First-principles data

At the ωB97M-V//ωB97X-D3(BJ) level, the gas-phase ligand exchange CuI + SiCl4 → CuCl + SiCl3I (remark: not checked against measurements) shows a H(products) − H(reactants) at 298 K of 63.0 kJ mol⁻¹, a Gibbs free energy of reaction at 100 °C and 1 bar of 58.3 kJ mol⁻¹, a Gibbs free energy of reaction at 200 °C and 1 bar of 57.2 kJ mol⁻¹, a Gibbs free energy of reaction at 300 °C and 1 bar of 56.1 kJ mol⁻¹ and a Gibbs free energy of reaction at 400 °C and 1 bar of 55.1 kJ mol⁻¹. At the rev-vdW-DF2 level, the reaction Rh(C2H4)2(acac)* → Rh(C2H4)(acac)* + C2H4* on Rh(211) precovered with 11.2 H per nm² (1.78 nm² cell, acac: acetylacetonate) (remark: this method missed its lab check on clean surfaces' barriers; DFT didn't follow the whole path) shows a forward activation barrier from the adsorbed reactant of 0.18 eV and an apparent activation energy relative to the gas-phase reactant of -1.81 eV. According to HISS, the oxygen interstitial (O_i) in the vicinity of the Al<sub>2</sub>O<sub>3</sub>–4H-SiC(0001) interface (0.4 Å into the amorphous Al2O3 from interface 2, the C face, (000-1), of 4H-SiC against Al2O3, bonded to 1 Al + 1 C at charge +1, bonded to 1 Al + 1 C at charge 0) (remark: one site in one model; shallow levels aren't counted) has a thermodynamically stable charge state with E<sub>F</sub> at the 4H-SiC valence band maximum of 1 e and a thermodynamically stable charge state with the Fermi level at the 4H-SiC CBM of 0.00 e. At the DD-PBE0 on HSE06 geometries level, the C–B complex (CN–BSi) in sinoite (Si<sub>2</sub>N<sub>2</sub>O) (charge -1, spin 1/2, about C1 symmetry, nucleus: Si with 1 O at 1.63 Å, 2 N at 1.72 to 1.75 Å and 1 C at 1.81 Å, 1.81 Å from the atom with the most spin) (remark: the isotropic part lacks core polarization) shows a Si-29 contact hyperfine constant of 43.9 MHz and a ²⁹Si anisotropic HFCC A<sub>aniso</sub> (A∥ = A<sub>iso</sub> + 2A_aniso) of -1.85 MHz. At the HISS level, substitutional N on the O site (NO) in bixbyite In<sub>2</sub>O<sub>3</sub> [Ia-3, No. 206] (net spin 0 μB at charge +1 and 1 μB at charge 0) (remark: one charge is never the lowest (negative U)) shows an offset ΔQ of the potential energy curve minima for charge states +1 and 0 of 5.86 amu^½ Å and a ΔR<sub>max</sub> between charge states +1 and 0 of 0.82 angstrom. According to r2SCAN+rVV10 on rescaled rev-vdW-DF2 geometries, inward hopping of F atoms at the TiSi(210) surface with Si/Ti termination (axes b < c < a, 1.0 F atoms/nm², from its most stable site up to 2.15 Å deep to that 2.15 to 4.3 Å deep) (remark: not checked against measurements; a host atom moved far off its site; the saddle leads to a state with a displaced host atom) has an E<sub>a</sub> (overall, without ZPE) of 1.15 eV. At the ωB97X-D3(BJ) level, the bimolecular gas-phase exchange SnH<sub>2</sub>Cl<sub>2</sub> + BH<sub>3</sub> → SnH<sub>3</sub>Cl + BH<sub>2</sub>Cl shows a reaction entropy change ΔS at 298 K and a pressure of 1 bar of 8.5 J/(mol K) and a ZPE correction to ΔH<sub>rxn</sub> of 0.6 kJ mol⁻¹. According to r2SCAN ΔSCF, Cl on S's site next to Na on Zn's site in zinc-blende ZnS [F-43m] (charge 0, atom: S with 3 Zn at 2.28 Å and 1 Na at 2.56 Å, 2.6 Å from the defect) (remark: such values missed their lab check, which had only other elements) has an E<sub>B</sub>(S 2p) − E<sub>B</sub>(S 2p, perfect crystal) of -0.64 eV, an initial-state component of the sulfur 2p XPS chemical shift, referenced to the defect-free host of -0.77 eV and a ΔE<sub>B</sub>(S 2p) due to final-state effects (vs. the pristine host) of 0.13 eV. According to HISS, the vacancy–F complex (VZn–FO) in B4 ZnO (net spin 2 μB at charge +1 and 1 μB at charge 0) (remark: such barriers missed their lab check, and real ones can be far lower) has an activation barrier for capture of an electron at charge +1, Marcus model of 0.60 eV, a height of the crossing point above the initial-state minimum in the configuration coordinate diagram, hole capture at q = 0 of 0.00 eV and a Marcus-theory energy barrier to hole capture, initial charge 0 of 0.00 eV. According to DFT-r2SCAN, a metal with a share of the trapped electrons at an O vacancy holding one H (charge -1; with two electrons trapped on metals) in amorphous In-Ga-Zn-O (In:Ga:Zn = 2:1:1) (remark: such values missed their lab check; a learned potential made the glass; most sites may ionize in a larger cell; some sites aren't minima in HSE06; some sites include a lasting rearrangement of the glass; most sites are probably less stable than at charge +1) has a maximum magnitude of C_Q(⁷¹Ga) over 21 such Ga sites of 38.8 MHz, a ⁷¹Ga NMR C_Q magnitude spread (1σ, 21 sites where that atom is Ga) of 6.3 MHz, a mean absolute ⁷¹Ga quadrupolar coupling constant C_Q for the 16 GaO_3 sites of 21.0 MHz and a mean absolute ⁷¹Ga quadrupolar coupling constant C_Q for the 3 GaO_4 sites of 17.6 MHz. At the r2SCAN on r2SCAN+rVV10 geometries level, a C atom (in CH3; bonded to 3 H, and to 3 Ta of the surface) of reacted SiMe3Cl (split into C2H6Si (on Ta), CH3 (on Ta) and Cl (on Ta)) on bare θ-TaN(0001), ending in Ta (coverage 1.12 per nm²) (remark: the surface is metastable, as it has a lower form; other products may be lower) shows a ground-state q<sub>Bader</sub>(C) of -0.75 e, a C Bader charge (core-hole state, incl. hole charge) of -1.34 e and a screening electrons gained by the adsorbate with the core hole (Bader count, which overstates charge transfer) of 0.66. At the TASK level, Si substituting for Hf near the interface of orthorhombic-phase Hf<sub>0.5</sub>Zr<sub>0.5</sub>O<sub>2</sub>(100) on amorphous SiO<sub>2</sub> (6.3 Å into the orthorhombic Hf0.5Zr0.5O2 from interface 1, at a site bonded to 7 O) (remark: one site in one model; a metastable level in HSE06; the same calculation in HSE06 missed its lab check) shows an E<sub>t</sub> − E<sub>V</sub> (+1/0, o-Hf<sub>0.5</sub>Zr<sub>0.5</sub>O<sub>2</sub>) of 0.32 eV, an E<sub>t</sub> − E<sub>V</sub> (0/-1, o-Hf<sub>0.5</sub>Zr<sub>0.5</sub>O<sub>2</sub>) of 4.88 eV and an E<sub>t</sub> − E<sub>V</sub> (-1/-2, o-Hf<sub>0.5</sub>Zr<sub>0.5</sub>O<sub>2</sub>) of 4.90 eV. At the optB88-vdW//rev-vdW-DF2 level, the conversion of surface-bound SiH<sub>4</sub> to surface-bound SiH<sub>3</sub> and one H adatom on Ir(211) with acac preadsorbed at an areal density of 1.6 nm⁻² (1.82 nm² cell, acac: acetylacetonate) (remark: the same calculation in rev-vdW-DF2 missed its lab check on clean surfaces' barriers; the layer has a lower arrangement that the search missed; counts from the reactant's rearranged layer; the search may have missed a lower arrangement of the layer; the saddle is mainly another motion than the bond's breaking; further bonds break past the saddle) shows an apparent activation energy relative to the gas-phase reactant of 0.14 eV. At the DD-RSH-CAM level, Pd in an interstitial position (Pd<sub>i</sub>) in ceria (CeO<sub>2</sub>) [Fm-3m, No. 225] (remark: a lower state may be missing; a further charge may be stable; this method missed its lab check) shows a highest stable charge q of 4 e and a lowest stable charge state of -1 e. According to harmonic transition-state theory on optB88-vdW//rev-vdW-DF2, *SiHCl<sub>3</sub> → *SiHCl<sub>2</sub> + *Cl on the Si/Ti-terminated Ti<sub>5</sub>Si<sub>3</sub>(0001) facet (remark: the same calculation in rev-vdW-DF2 missed its lab check on barriers; the saddle has no imaginary mode on a rigid slab; the program warned about an electronic state; the barrier may be too low, as DFT didn't follow the whole path; it probably has a faster way to split) has a log10 γ at 300 °C, γ = reaction probability per gas-surface collision of 0.0. According to r2SCAN-D4/SMD//B3LYP-D4, the aqueous oxidation of the Si-H bond of Si(OH)-H on an edge of a ten-atom cage cut from silicon and capped with H, as on a (100) face (a cluster model of silicon) by H2O2 with F⁻ (3 further explicit waters, etchant at 1 mol/L, its parts already together, multistep oxidation) (remark: this method missed its lab check; the change with temperature is unreliable) has a log10 k (Eyring, per bond, k in s⁻¹, 80 °C, 1 M preassociated etchant) of 4.6.